First-principles data

crystal & space group & system & functional & remark & calculated electronic band gap [eV] & observed \\
\hline
A15 CoV3 & - & -3% uniaxial strain along [001] & r2SCAN & - & 0.00 & - \\
Ba3GaO4F & I4/mcm & - & r2SCAN & - & 4.74 & - \\
lanthanum bismuth telluride (La4Bi3Te) & Fmmm, No. 69 & - & LDA & - & 0.00 & - \\
InLuGe2O7 & C2/m & - & HSE06 & - & 4.70 & - \\
cesium sodium hafnium sulfide (Cs2Na2HfS4) & C222, No. 21 & - & GW (G₀W₀@HSE06) & - & 4.97 & - \\
CdClI & C2/m & - & optB88-vdW & - & 2.45 & - \\
ZrO2 & Pca21 & - & GLLB-SC & - & 7.04 & ZrO2 (phase not stated): band gap 5.8 eV \\
Bi2O7Si2 & C2/m, No. 12 & +0.5% biaxial strain in the (001) plane & evGW0@r2SCAN & - & 3.96 & - \\
MgSiO3 & P21/c & +2% biaxial strain in the (100) plane & DD-PBE0 & - & 8.43 & unstrained MgSiO3 (enstatite, Pbca): band gap 8.8 eV (300 K, normal-incidence specular reflectance) \\
BiSbSe3 & Cc, No. 9 & - & HSEsol & - & 0.58 & - \\
Ag2HgPbS2Te2 & Aem2, No. 39 & on the lattice of Ag2HgGeS2Te2 & r2SCAN & doubtful: the gap is so narrow that the bands may be crossed or inverted & 0.01 & - \\
O12Se4TeTi & P-1, No. 2 & - & HSE06 & - & 3.03 & - \\